Simulation summary

Calculations on AlAsO4 (C2221) (-3% biaxial strain in the (001) plane) with DFT (PBEsol) yield a mean electron mass of 0.53 electron masses.
With r2SCAN+D3(BJ), we obtain for C$_{5}$H$_{12}$N$_{2}$S (P2$_{1}$/c) a mean electron mass of 3.07 electron masses.
With r2SCAN meta-GGA, we obtain for dimagnesium tricarbide (Pnnm) (+1% biaxial strain parallel to (001)) a mean electron mass of 0.46 electron masses.
Calculations on NaRhS$_{2}$ (P$\bar{3}$m1) with r2SCAN meta-GGA yield a mean electron mass of 0.40 electron masses.
With HSE06 hybrid DFT, we obtain for CaBi$_{2}$O$_{6}$ (P$\bar{3}$1m) (+0.5% biaxial strain parallel to (10$\bar{1}$0)) a mean electron mass of 0.38 electron masses.
With mBJ, we obtain for CuAgTlAlS4 (I-4) a mean electron mass of 0.25 electron masses.
Calculations on paraelectric lithium metatantalate with mBEEF yield a mean electron mass of 0.65 electron masses.
Calculations on half-Heusler HfPtPb (F-43m) with GLLB-SC yield a mean electron mass of 0.60 electron masses.
With r2SCAN meta-GGA, we obtain for Al$_{7}$NP$_{3}$As$_{3}$ (R3m) a mean electron mass of 0.27 electron masses.
With TASK, we obtain for CaPbTe2 (P4/mmm) a mean electron mass of 0.16 electron masses.
With r2SCAN meta-GGA, we obtain for MgPb$_{3}$Se$_{2}$Te$_{2}$ (R3m) (-3% biaxial strain parallel to (10$\bar{1}$0)) a mean electron mass of 0.24 electron masses.
Calculations on Cd$_{5}$ZnSTe$_{5}$ (Pmm2) with WC yield a mean electron mass of 0.06 electron masses.
Calculations on 1T-hafnium(IV) sulfide with TASK yield a mean electron mass of 0.63 electron masses.
With DFT-LDA, we obtain for GeO2 (P21) a mean electron mass of 0.48 electron masses.
With r2SCAN meta-GGA, we obtain for La3CuSnSe7 (P63) a mean electron mass of 0.69 electron masses.
With DFT (PBEsol), we obtain for ordered SrCaSi$_{0.5}$Ge$_{0.5}$ (Imma) (+3% biaxial strain parallel to (001)) a mean electron mass of 0.28 electron masses.